First-principles data

| formula | symmetry | system | functional | remark | result |
|---|---|---|---|---|---|
| monoclinic O2Zr | P21/c, #14 | missing O atom next to a Si substitutional on Zr (v_O–Si_Zr), q = +2, 4-fold and 3-fold coordinated O sites, host O–Zr bond lengths 2.15–2.27 Å and 2.05–2.16 Å, respectively | r²SCAN | - | QTAIM charge of a single Zr atom 4.7 Å away from the defect centre 2.68 e; QTAIM charge of a single O atom 4.8 Å away from the defect centre -1.33 e |
| hydroxylated α-quartz SiO2(0001) (9.7 geminal OH/nm²) | - | Zr atom (in C8H25N4Zr; bonded to 4 N, and to O of the surface) of reacted Zr(NMe2)4 (turned into C8H25N4Zr (with H from the slab, on O)), coverage = 0.70/nm2 | r2SCAN on r2SCAN+rVV10 geometries | other products may be lower | ground-state Bader charge of Zr 2.41 e; Zr Bader charge (core-hole state, incl. hole charge) 2.33 e; increase in the adsorbate's Bader electron population with the core hole (an overestimate of the charge transfer) 0.14 |
| HfO4Zr | Pc, #7 | Cu substitutional on Hf (Cu_Hf), polar orthorhombic phase, Hf and Zr in alternate (001) planes, charge -3, atom: Zr with 7 O at 2.06 to 2.28 Å, 3.2 Å from the defect | r²SCAN | - | ground-state Bader charge of Zr 2.64 e; shift in the QTAIM atomic charge of Zr from its value in the defect-free crystal -0.04 e |
| Cl/Si(100)-(2×1) (1 ML, one Cl per dimer atom) | - | Zr atom (in C8H24N4Zr; bonded to 4 N, and to Cl of the surface) of reacted Zr(NMe2)4 (split into C6H18ClN3Zr (with Cl from the slab, with no bond to the surface) and C2H6N (on Si)), coverage = 0.85/nm2 | r2SCAN on r2SCAN+rVV10 geometries | other products may be lower | ground-state Bader charge of Zr 2.32 e; Zr Bader charge (core-hole state, incl. hole charge) 2.23 e; increase in the adsorbate's Bader electron population with the core hole (an overestimate of the charge transfer) 0.23 |
| amorphous ZrO2 between TiN(001) electrodes with 5.2 more O per nm² | - | Zr atom (bonded to 8 O at 2.09 to 2.67 Å; bonded to the added O; 3.7 Å into the amorphous ZrO2 from the electrode's outer plane) at interstitial O (1.9 Å into the amorphous ZrO2 from the electrode's outer plane) in a stack | r²SCAN | one small model of the interface; includes a wider rearrangement of the stack | ground-state Bader charge of Zr 2.67 e |
| clean CoSi2(111) surface with Si–Co–Si trilayer termination | - | Zr atom (bonded to 4 N, and to 3 Co of the surface) of intact adsorbed Zr(NEtMe)4, coverage = 0.91/nm2 | r2SCAN on r2SCAN+rVV10 geometries | - | ground-state Bader charge of Zr 2.11 e; Zr Bader charge (core-hole state, incl. hole charge) 1.77 e; increase in the adsorbate's Bader electron population with the core hole (an overestimate of the charge transfer) 1.11 |
| adsorbate-free W (110) facet | - | Zr atom (in C8H23N4Zr; bonded to H and 4 N, and to 2 W of the surface) of reacted Zr(NMe2)4 (split into C8H23N4Zr (on W) and H (on W)), coverage = 0.88/nm2 | r2SCAN on r2SCAN+rVV10 geometries | other products may be lower | ground-state Bader charge of Zr 2.08 e; Zr Bader charge (core-hole state, incl. hole charge) 1.74 e; increase in the adsorbate's Bader electron population with the core hole (an overestimate of the charge transfer) 1.10 |
| gaseous bis(cyclopentadienyl)dimethylzirconium (ZrCp2Me2) | - | Zr atom (bonded to 12 C), molecule in isolation | r2SCAN on r2SCAN+rVV10 geometries | - | ground-state Bader charge of Zr 2.09 e; Zr Bader charge (core-hole state, incl. hole charge) 1.89 e |
| one Zr atom on free-standing monolayer h-BN with a single B vacancy | - | where it lands | r2SCAN+rVV10 | - | net Bader charge of Zr 1.69 e; m_Hirshfeld(Zr) 0.92 Bohr magnetons; total spin moment of the cell 1 Bohr magnetons; minimum Zr–N distance 1.99 Å |
| individual Zr atom on a free-standing 1H-MoS2 membrane with a single-atom Mo vacancy | - | at its adsorption site | r2SCAN+rVV10 | - | net Bader charge of Zr 1.93 e; m_Hirshfeld(Zr) 0.00 Bohr magnetons; total spin moment of the cell 0 Bohr magnetons; minimum Zr–S distance 2.52 Å; minimum Zr–Mo distance 3.23 Å |
| adsorbate-free Ir (111) facet | - | Zr atom (in C9H17N2Zr; bonded to 2 N and 5 C, and to 3 Ir of the surface) of reacted ZrCp(NMe2)3 (split into C9H17N2Zr (on Ir) and C2H6N (on Ir)), coverage = 0.98/nm2 | r2SCAN on r2SCAN+rVV10 geometries | other products may be lower | ground-state Bader charge of Zr 2.05 e; Zr Bader charge (core-hole state, incl. hole charge) 1.74 e; increase in the adsorbate's Bader electron population with the core hole (an overestimate of the charge transfer) 1.10 |
| β-Si3N4 (0001) with surface densities of 6.0 nm⁻² for NH2 and 6.0 nm⁻² for NH | - | Zr atom (bonded to 4 Cl, and to N of the surface) of intact adsorbed ZrCl4, coverage = 0.67/nm2 | r2SCAN on r2SCAN+rVV10 geometries | less sure, as electrons probably drifted into a level that the hole pulls down | Zr Bader charge (core-hole state, incl. hole charge) 2.28 e; increase in the adsorbate's Bader electron population with the core hole (an overestimate of the charge transfer) 0.35 |